First-principles data

1. aqueous cleavage of the Si-O bond of Si(OH)2-O in the ring Si(OH)2O(Si(OH)2O) (a cluster model of strained SiO2) by water (helped by H3PO4), 1 M etchant, 3 more waters treated explicitly, associative channel: ωB97M-V/SMD//B3LYP-D4 (remark: this method missed its lab check; the change with temperature is unreliable) effective activation Gibbs energy at 80 °C (maximum rise above the lowest preceding minimum, reactants included) 45.5 kJ/mol, lg(k/s⁻¹) per bond from Eyring theory at 80 °C and c(etchant) = 1 mol/L 6.1, effective activation Gibbs energy at 160 °C (maximum rise above the lowest preceding minimum, reactants included) 63.9 kJ/mol, lg(k/s⁻¹) per bond from Eyring theory at 160 °C and c(etchant) = 1 mol/L 5.2
2. orthorhombic NbVP (#62), cell setting with b < a < c: r2SCAN meta-GGA cell length a 6.390 Å, unit cell dimension b 3.403 Å, c lattice constant 7.693 Å
3. the aqueous equilibrium [Ru(HO2)2(H2O)4]⁺ + HO2⁻ ⇌ [Ru(HO2)3(H2O)3] + H2O, ligand, in any protonation state: peroxide: PBE0-D3(BJ)/SMD//B3LYP-D4 with no outer waters (remark: the same calculation in ωB97M-V/SMD missed its lab check; the method's mean absolute error on like measurements is 8.8 log units) base-10 logarithm of the binding constant K at 25 °C 16.0
4. the gas-phase reaction NbF5(OH2) → NbF5 + H2O: a collision-limit estimate on ωB97M(2)//PBE0-D3(BJ) (remark: not checked against measurements) log10(k∞,max/s⁻¹) at 200 °C 7.8, log10(k∞,max/s⁻¹) at 300 °C 9.3, log10(k∞,max/s⁻¹) at 400 °C 10.3
5. gas-phase electron-impact dissociative ionization RhH(PF3)2 + e⁻ → PF3⁺ + RhH(PF3) + 2e⁻: r2SCAN-D4//ωB97X-D3(BJ) (remark: not checked against measurements) thermochemical threshold at 0 K 12.71 eV
6. gas-phase dissociative ionization e⁻ + Si(vinyl)3 → Si(vinyl)2⁺ + C2H3 + 2 e⁻: PBE0-D3(BJ)//ωB97X-D3(BJ) (remark: not checked against measurements) thermochemical threshold at 0 K 10.62 eV
7. wurtzite GaN with La on 16.7% of the cation sites, (0001) film at -1% biaxial strain, one quasi-random Ga40La8N48 cell: r2SCAN+rVV10 average Born effective charge of Ga perpendicular to the c axis 2.68 e, average Born effective charge of Ga along the c axis 2.79 e, average Born effective charge of La perpendicular to the c axis 3.90 e, average Born effective charge of La along the c axis 4.10 e, average Born effective charge of N perpendicular to the c axis -2.88 e, average Born effective charge of N along the c axis -3.01 e
8. bare W(110), trichloro(cyclopentadienyl)hafnium adsorbed on a full inhibitor layer of bis(dimethylamino)dimethylsilane (bound by SiMe2(NMe2)2 → SiC4H12N* + C2H6N*; 1.3 per nm²), less one molecule per cell,, 1.48 nm² cell: optB88-vdW//r2SCAN+rVV10 (remark: not checked against measurements; the inhibitors move aside, over an unknown barrier) molecular adsorption energy, E(surface + molecule) − E(surface) − E(molecule) -1.96 eV
9. amorphous InGaZnO4 with 6.9 OH per nm², surface Ga atom (bonded to 4 O, and to N of the adsorbate; 0.9 Å below the adsorbate-free surface's top heavy atom; one of 2 alike) beside intact adsorbed Sn(NMe2)4, coverage 0.86 per nm²: PBEsol ΔSCF on r2SCAN+rVV10 geometries (remark: its lab check passed, but had no case like this; one small patch, and a learned potential made the glass; the surface is metastable, as it has a lower form; at best metastable, as a reacted form is lower) gallium 2p3/2 core-electron binding energy shift (ΔCEBE) from the same level in the substrate 0.32 eV
10. c-BN, Si–vacancy complex (Si_B–v_B), most stable configuration on the diffusion path: DFT (PBEsol) (remark: not checked against measurements) relaxation volume for q = -2, E_F at the VBM 8.9 Å^3, defect relaxation volume in charge state -2 at E_F = E_CBM 8.0 Å^3
11. beta-Si3N4 (0001) with 6.0 OH and 6.0 NH groups per nm², reaction N-H* + butanal → N-(butanal·H)*, cell footprint 1.50 nm², gas pressure set to 10 Pa: transition-state theory on ωB97M-V//r2SCAN+rVV10 (remark: r2SCAN+rVV10 missed its lab check on sticking probabilities; a lower path may exist; the product can fall back, so it assumes a further step that takes 1 s; the slab has a lower form; with estimated vibrations) base-10 logarithm of the per-site net rate in s⁻¹ at 150 °C, assuming no competing reactions -25.1, base-10 logarithm of the per-site net rate in s⁻¹ at 250 °C, assuming no competing reactions -23.1, base-10 logarithm of the per-site net rate in s⁻¹ at 350 °C, assuming no competing reactions -21.7, base-10 logarithm of the per-site net rate in s⁻¹ at 450 °C, assuming no competing reactions -20.7
12. an isolated pair of neutral Sn and Hg atoms, lowest electronic state found, relative to the separate atoms: scalar-relativistic MP2 (remark: not checked against measurements) energy relative to the separated atoms at R = 0.9 Å 529.2 eV, energy relative to the separated atoms at R = 1 Å 338.0 eV, energy relative to the separated atoms at R = 1.1 Å 220.3 eV, energy relative to the separated atoms at R = 1.2 Å 144.1 eV, energy relative to the separated atoms at R = 1.3 Å 93.33 eV, energy relative to the separated atoms at R = 1.4 Å 60.24 eV
13. F_O defect in a-In-Ga-O (In/Ga = 1/5), O site, pre-defect bonds 1.85/1.86 Å to Ga and 2.18 Å to In, E_F = E_C, vs. ½F2 and ½O2: r2SCAN meta-GGA (remark: a learned potential made the glass; not checked against measurements; one site in one model) defect formation energy E^f[X^q] for q = +1 -0.52 eV, defect formation energy E^f[X^q] for q = -1 0.62 eV
14. gas-phase electron-impact dissociative ionization e + WH5 → WH4⁺ + H + 2e: r2SCAN-D4//ωB97X-D3(BJ) (remark: not checked against measurements) thermochemical threshold at 0 K 11.34 eV
15. bare W(110) against amorphous Si3N4 having 4.3 NH2 and 4.3 NH sites per nm², initial uptake of Hf(NO3)4 after the inhibitor acetic acid (100 Pa; a full layer wherever it stays), 10 Pa precursor partial pressure: transition-state theory on r2SCAN+rVV10 (no better than guessing on published processes) (remark: this method missed its lab check on sticking probabilities; first steps on ideal surfaces, not a film's selectivity; one patch of a glass that a learned potential made; the slab has a lower form; this approach missed its lab check on selectivity; uptake on Si3N4 is rough; uptake on W(110) is rough) log10 uptake rate on W(110) minus log10 uptake rate on Si3N4 at 150 °C 12.5, log10 uptake rate on W(110) minus log10 uptake rate on Si3N4 at 250 °C 11.5, log10 uptake rate on W(110) minus log10 uptake rate on Si3N4 at 350 °C 10.8
16. diamond cubic Si (Fd-3m), interstitial Al, charge +2, spin 1/2, about Td symmetry, nucleus: Al with 10 Si at 2.48 to 2.77 Å, part of the defect and with the most spin: PBEsol on HSE06 geometries (remark: another electronic state than HSE06's; not a gapped ground state in this method) quadrupole coupling constant C_Q(²⁷Al) 0.00 MHz, Voronoi spin population of the atom 0.001 electrons
17. fcc Cu(111)/HfN(001)/fcc Cu(111) junction with 4 atomic layers of rock-salt HfN, bottom/middle/top, coincidence cell of 15:8:15 surface cells, strained by ≤ 1.8%, parallel close-packed rows, top and bottom leads aligned: r2SCAN meta-GGA (remark: an idealized interface) interlayer spacing between the lower Cu and the HfN 2.64 Å, d_min(Cu-N) between the bottom Cu and the HfN 2.35 Å, d_min(Cu-Hf) between the bottom Cu and the HfN 2.69 Å
18. reaction Ti(N(CH3)2)* → Ti* + N(CH3)2* on Si-terminated C49-TiSi2(021) (axes a < c < b): rev-vdW-DF2 (remark: this method missed its lab check) transition-state energy relative to the adsorbed reactant 1.42 eV
19. gas-phase ion-pair formation e⁻ + OSiMe3 → SiMe3⁺ + O⁻ + e⁻, parent molecule: trimethylsiloxyl radical: r2SCAN-D4//ωB97X-D3(BJ) (remark: not checked against measurements) thermochemical threshold at 0 K 9.81 eV
20. bare Ir(111), ordered monolayer of the phosphonic acid C8H19O3P (R-PO(OH)2 → RPO3H* + ½ H2, R = octyl), 3.93 molecules per nm², 1 per cell: optB88-vdW on rev-vdW-DF2 geometries (remark: this kind of calculation missed its lab check; such changes were mostly too negative; noisy by about 0.05 eV) work function shift relative to the uncoated surface -2.03 eV
21. gas-phase reaction InMe2(vinyl) → InHMe2 + C2H2: CCSD(T)//PBE0-D3(BJ) (remark: not checked against measurements) ΔH‡ (298 K), one step 214.3 kJ/mol
22. amorphous Ga-Zn mixed oxide with a molar Ga-to-Zn ratio of 1:1, O atom (bonded to 1 Ga and 2 Zn at 1.86 to 1.93 Å), sample 2, generated by quenching, no defect introduced: HSE06 on r2SCAN geometries (remark: such values missed their lab check; a learned potential made the glass) ¹⁷O QCC (C_Q) 4.86 MHz
23. tetragonal (P42/nmc) Hf0.5Zr0.5O2 with Al on 6.25% of the cation sites, compensating vacancies on 1.56% of the O sites and uncompensated vacancies on 1.56% of the O sites, stress-free, one quasi-random Hf15Zr15Al2O62 cell: r2SCAN meta-GGA (remark: not checked against measurements; the tetragonal cell has distorted in this method) shortest edge length of the pseudo-cubic unit cell 5.060 Å, middle pseudocubic lattice parameter 5.061 Å, max(a_pc, b_pc, c_pc) 5.197 Å
24. free-standing (110) slab of tetragonal (P42/nmc) Hf0.5Zr0.5O2 with 6 cation layers, indexed using lattice parameters 3.6, 3.6 and 5.2 Å, alternating planes of hafnium and zirconium, uptake of 3 H2O per 26 Å² cell on each face: r2SCAN+rVV10 (remark: not checked against measurements; some molecules are loosely bound and turn easily; sensitive to the arrangement of H) interlayer spacing between cation layers 1 and 2 (numbered from the surface with the higher vacuum level) 2.531 Å, interlayer spacing between cation layers 2 and 3 (numbered from the surface with the higher vacuum level) 2.525 Å, interlayer spacing between cation layers 3 and 4 (numbered from the surface with the higher vacuum level) 2.534 Å, interlayer spacing between cation layers 4 and 5 (numbered from the surface with the higher vacuum level) 2.526 Å, interlayer spacing between cation layers 5 and 6 (numbered from the surface with the higher vacuum level) 2.532 Å
25. elementary step WO2* + * → WO* + O* on tetragonal WSi2(112) with Si termination: harmonic transition-state theory on optB88-vdW//rev-vdW-DF2 (remark: the same calculation in rev-vdW-DF2 missed its lab check on barriers) base-10 logarithm of the reactive sticking coefficient at 300 °C 0.0
26. reaction Al(N(CH3)2)(Me-amd)* → Al(N(CH3)2)* + Me-amd* on Al-terminated RuAl(100), Me-amd: N,N'-dimethylacetamidinate: RPBE//rev-vdW-DF2 transition-state energy relative to the adsorbed reactant 0.31 eV
27. the gas-phase dissociation Sn(SiH3)3⁺ → Sn(SiH3)2 + SiH3⁺: ωB97M-V//ωB97X-D3(BJ) (remark: not checked against measurements) energy change on dissociation at 0 K 3.20 eV
28. isolated F⁰–La⁰ atom pair, lowest electronic state found, classical scattering, repulsive part of the potential, vs. center-of-mass energy: scalar-relativistic ωB97M-V (remark: not checked against measurements; the basis may hold a barely bound electron too tightly) momentum-transport cross section for collisions at 3000 eV 0.465 Å²
29. amorphous In-Zn mixed oxide with a molar In-to-Zn ratio of 1:2, O atom (bonded to 1 In and 3 Zn; 3.53 Å from the defect) at interstitial H (charge +1; as a hydroxyl; nearest metals Zn at 2.5 Å, Zn at 2.5 Å, In at 2.7 Å, In at 2.9 Å and Zn at 3.1 Å): r2SCAN meta-GGA (remark: not checked against measurements; a learned potential made the glass; includes a lasting rearrangement of the glass; without the cell's charged background, about 0.2 eV higher per unit of positive charge; with the core hole its sign may differ) O 1s XPS binding energy shift (initial-state approximation) referenced to the mean of all O sites in the defect-free film 0.24 eV, initial-state chemical shift of the O 1s XPS binding energy from the same atom's defect-free value 0.23 eV
30. zinc blende AlP (#216), Mo substitutional on Al (Mo_Al), defect density 1e20 cm-3, +1 charge state, 2 unpaired spins, electron-phonon scattering not included: PBEsol (partly with r2SCAN force constants) + T-matrix and Boltzmann transport (remark: the same calculation in r2SCAN missed its lab check on dopants that give free carriers; leaves out scattering by the defect's spin or reorientation) mean inverse phonon lifetime at 1 THz from the defect mass difference alone 0.33 ns⁻¹, mean inverse phonon lifetime at 1.5 THz from the defect mass difference alone 2.6 ns⁻¹, mean inverse phonon lifetime at 2 THz from the defect mass difference alone 18 ns⁻¹, mean inverse phonon lifetime at 3 THz from the defect mass difference alone 120 ns⁻¹, mean inverse phonon lifetime at 4 THz from the defect mass difference alone 48 ns⁻¹, mean inverse phonon lifetime at 6 THz from the defect mass difference alone 35 ns⁻¹
31. reaction H2* + Cl* → HCl* + H* on Al-terminated θ-CuAl2(001) precovered with 9.6 Cl per nm², 1.46 nm² surface supercell: optB88-vdW//rev-vdW-DF2 (remark: the same calculation in rev-vdW-DF2 missed its lab check on clean surfaces' barriers; the surface itself rearranges; an adsorbed state may be short-lived; the layer has a lower arrangement that the search missed; the barrier may be too high, as the path starts above the reactants' lowest state; may include a further rebuilding of the surface) transition-state energy relative to the separately adsorbed reactants 1.65 eV
32. bare α-Al2O3(0001), surface O atom (bonded to 5 Al; 2.2 Å below the adsorbate-free surface's top heavy atom; one of 2 alike) beside reacted HCOOH (split into CHO2 (on Al) and H (on O)), coverage 0.73 per nm²: r2SCAN ΔSCF on r2SCAN+rVV10 geometries (remark: other products may be lower) E_B(O 1s) (adsorbate-free surface E_vac = 0, calibrated to one experimental line) 535.68 eV, oxygen 1s core-electron binding energy shift (ΔCEBE) from the same level in the substrate 0.35 eV, O 1s initial-state shift vs. the substrate line 0.37 eV, final-state contribution to the O 1s core-level shift relative to the substrate peak -0.02 eV